Calculated properties

Within r2SCAN, triclinic GaInN4Zn3 (space group P1, #1) is found to have an energy of formation of -0.1 eV per atom.